Simulation summary

GGA-PBEsol gives Au2SiTe3 (Cm) a ρ of 7.610 g/cm^3, an average distance from each atom to its closest neighbor of 2.609 Å, an a-axis length of 7.859 Å, a length of lattice vector b of 12.83 Å, a c-axis length of 7.506 Å and an angle β between the conventional lattice vectors a and c of 111.9 degrees.

r2SCAN meta-GGA gives ZrTi2Pd5 (I4/mmm) a formation energy per atom of -0.7 eV atom⁻¹.

r2SCAN+D3(BJ)-ATM gives Rh3Cu2Ag2 (Amm2) (remark: doubtful: it includes the strain energy of another functional's geometry) an E − E(Cmcm ordering) of -15.40 meV/atom.

HSE06 hybrid DFT predicts that AmP (Fm-3m) has a density of states within about 0.2 eV of the Fermi energy of 0.789 states/eV per atom, a spin polarization near EF of 96.98 % and a maximum site-projected spin moment of 6.067 Bohr magnetons.

PET-OMat-S (machine-learned potential) predicts that AgIn4I5 (R-3m) (remark: without LO-TO splitting) has a highest optical phonon frequency at Γ of 101 cm-1.

HSE06 hybrid DFT gives CsHI2 (I4/mcm) ([100] axis strained by -1.5%, remaining dimensions unchanged) a conduction-band effective mass of 0.66 m₀.

r2SCAN meta-GGA gives RbLaNiO3 (C2/m) a magnetic moment per atom of 0.0 μB per atom.

HSE06 hybrid DFT predicts that CuBeSe2 (I-42d) (uniaxial strain ε = +1% along [110]) has a calculated VBM–CBM gap of 0.0 eV.

GAM gives Ba4Ni (Fdd2) a V/N of 55 Å3/atom.

Experiment gives HgS (red HgS, P3121) a band gap of 2.1 eV. r2SCAN meta-GGA gives HgS (P63/mmc) a calculated VBM–CBM gap of 0.0 eV.

WC gives NiRhPdGa (F-43m) ((001)-plane biaxial strain: +2%) a magnetic moment per atom of 0.2 μB per atom.

GGA-PBEsol predicts that monoclinic AlNbO4 (uniaxial strain ε = +0.75% along [010]) has an E_strained − E_unstrained of 0.562 meV/atom and a stress along the uniaxial loading direction (positive for tension) of 2.038 GPa.